DFT results

Task: estimate the G0W0 with spin-orbit coupling result for CdZn2BeTe4 [#121].
Answer: computed band-gap energy 2.56 eV

Q: What does r²SCANh give for Al18AsN17 [#42]?
A: The computed band-gap energy is 2.32 eV.